DFT results

When monoclinic BaCuRuF<sub>7</sub> (Cc) is calculated with DFT (r2SCAN), the site moments (Cu) is 0.72 μB and the site moments (Ru) is 0.66 μB.
When spinel zinc cobaltite is calculated with r2SCAN+U, the distance to the next valence band is 0.00 eV.
We ran DFT (r2SCAN) on orthorhombic Ta<sub>5</sub>Al<sub>3</sub> (Cmmm) and found that its states at the Fermi level per eV per atom of its element (Ta 5d) is 0.69 and its states at the Fermi level per eV per atom of its element (Al 3p) is 0.17.
When cubic Cs<sub>2</sub>KFeCl<sub>6</sub> (Fm-3m) is calculated with r2SCAN+U+rVV10 shifted to the HSE06 gap, the refractive index at long wavelengths is 1.74, the electronic permittivity is 3.04, the refractive index at 589 nm is 1.80, the Abbe number is 17, the onset of direct absorption at 1 per μm is 3.52 eV and the calculated onset above band gap is 0.18 eV.
We ran DFT (r2SCAN) on orthorhombic CeTcSi (Pnma) and found that its reflectance (450 nm) is 52 %, its reflectance (550 nm) is 55 %, its reflectance (633 nm) is 56 % and its reflectance (650 nm) is 57 %.
When orthorhombic CaPd<sub>6</sub>Cu<sub>6</sub> (Immm) is calculated with DFT (r2SCAN), the absorption of a small sphere in water (400 to 700 nm) is 18 μm²/μm³ and the absorption of a small sphere in water (700 to 1350 nm) is 5.9 μm²/μm³.
When orthorhombic Ti<sub>6</sub>Rh<sub>5</sub>Pd (Immm) is calculated with DFT (r2SCAN), the states at the Fermi level is 0.97 per eV per atom.
We ran r2SCAN+U on rhombohedral YBiFe<sub>2</sub>O<sub>6</sub> (R3) and found that its log moment slope with log volume is 0.14 and its hydrostatic bulk modulus is 134 GPa.